| Compound | Case | Method | Remark | ¹⁷O quadrupolar coupling constant C_Q [MHz] |
|---|---|---|---|---|
| low-density a-InGaZnO4 model with ρ = 4.75 g·cm⁻³ | O atom (bonded to 1 In and 2 Ga at 1.87 to 2.14 Å), defect-free, quenched sample 3 | HSE06 on r2SCAN geometries | such values missed their lab check; a learned potential made the glass | 6.40 |